{"compound": "(001)-oriented SrRuO₃/P4mm-PbTiO₃/SrRuO₃ heterostructure with RuO₂-terminated electrodes under short-circuit boundary conditions", "system": "17 cation planes thick, PbO-terminated, cubic perovskite SrRuO₃ electrodes strained to the film, abrupt single-domain model, with Ca replacing all outermost cations at the top interface, P pointing toward the top interface, planes counted from the bottom interface", "method": "r2SCAN+rVV10", "remark": "not checked against measurements", "DOS at the Fermi level in cation layer 13 [per eV per cation]": 4.1e-05, "DOS at the Fermi level in cation layer 14 [per eV per cation]": 0.00097, "DOS at the Fermi level in cation layer 15 [per eV per cation]": 0.0023, "DOS at the Fermi level in cation layer 16 [per eV per cation]": 0.031, "DOS at the Fermi level in cation layer 17 [per eV per cation]": 0.076}
{"compound": "(001)-oriented ferroelectric KNbO₃ film (P4mm) sandwiched between short-circuited VN(001) electrodes", "system": "16 cation planes thick, ending in NbO2 below and KO above, rock-salt VN strained to fit the film, started as one domain, polarized away from the top interface, planes counted from the interface that the polarization points away from", "method": "r2SCAN+rVV10", "remark": "not checked against measurements", "DOS at the Fermi level in cation layer 13 [per eV per cation]": 0.0050, "DOS at the Fermi level in cation layer 14 [per eV per cation]": 0.42, "DOS at the Fermi level in cation layer 15 [per eV per cation]": 0.0066, "DOS at the Fermi level in cation layer 16 [per eV per cation]": 0.40}